DFT results

Task: estimate the DFT-PBEsol result for Sc$_2$InGaN$_4$ (space group Cmmm).
Answer: V/N 11.1 Å^3/atom

Q: What does hybrid DFT (HSE06) give for BaMoAsO$_6$ (space group P312)?
A: The formation energy per atom is -2.03 eV per atom.

Task: estimate the DFT (r2SCAN) result for Ba$_4$Ir$_2$Pt$_2$C$_3$N (space group Fmmm).
Answer: ρ$_{calc}$ 8.730 g/cm^3, average nearest-neighbor distance ⟨d$_{NN}$⟩ 2.234 Å, unit cell dimension a 7.691 Å, lattice constant b 7.754 Å, unit-cell edge length c 17.53 Å and ⟨d⟩ from the Ba site to its 4 NNs 2.921 Å

Q: What does MVS give for LaYBi$_2$O$_4$Se$_2$ (space group Amm2)?
A: The hole effective mass (harmonic mean over directions) is 0.862 mₑ.